With HSE06 on r2SCAN+rVV10 geometries, we obtain for an unsupported (112) nanosheet comprising 8 cationic layers of t-ZrO2 (P42/nmc) (indexing cell 3.6 Å × 3.6 Å × 5.2 Å, O-to-NH substitution density of 3 per 37 Å² per side) (remark: this method missed its lab check; sensitive to the arrangement of H; the k-mesh can miss a band edge) an average bulk-referenced IP of the two surfaces of 6.18 eV.
Calculations on a free-standing (011) film of 8 cation layers cut from polar orthorhombic (Pca21) HfO2 (polar axis c, with 4 H2O taken up on each face per 37 Å² cell) with one-shot HSE06 on r2SCAN+rVV10 orbitals and geometries (remark: this method missed its lab check; some molecules are loosely bound and turn easily; sensitive to the arrangement of H; the k-mesh can miss a band edge) yield an ionization energy (IE) from the bulk VBM at the face with positive polarization charge of 6.33 eV and a bulk-referenced ionization potential of the negatively polarized surface of 7.65 eV.
With HSE06 on r2SCAN+rVV10 geometries, we obtain for an unsupported (101) nanosheet comprising 2 cationic layers of t-Hf0.5Zr0.5O2 (P42/nmc) (indexed with a = 3.6 Å, b = 3.6 Å, c = 5.2 Å, alternating Hf/Zr layers, coverage of 4 H2O per 45 Å² surface cell on each side) (remark: this method missed its lab check; sensitive to the arrangement of H; the k-mesh can miss a band edge) an average bulk-referenced IP of the two surfaces of 6.67 eV.
With r2SCAN+rVV10, we obtain for a freestanding (100) film of orthorhombic TiO2 (brookite, space group Pbca) with a thickness of 6 cation layers (Miller indices based on a 9.2 × 5.4 × 5.1 Å unit cell, replacement of 3 O with 2 N, 1 such per 28 Å² cell on each surface) (remark: not checked against measurements; the k-mesh can miss a band edge) an ionization energy averaged over both surfaces of 6.48 eV, a χ (mean of both faces) of 4.13 eV and a computed Eg (counting any surface states) of 2.35 eV.